Within r2SCAN, Y_Mo substitutional defect at the interface between MoSi2(110) and Si(001) (0.56×10¹⁴ per cm²) (remark: another sort of site lies lower; an idealized interface; this method failed its lab check) is found to have a bulk-to-interface segregation energy ΔE_seg (MoSi2 bulk reference) of -2.60 eV and an electron barrier change due to interface doping, Φ_Bn(doped) − Φ_Bn(clean) of -0.11 eV.

C49 ZrSi2 (001) grown on cubic Mg2Si (111) was studied in r2SCAN+rVV10 (remark: this method failed a lab check: work of separation), where its work of separation W_sep equals 1.17 J/m^2.